When GeSiCSn (R3m) is calculated with PBE, the V/N is 19.0 Å³ per atom.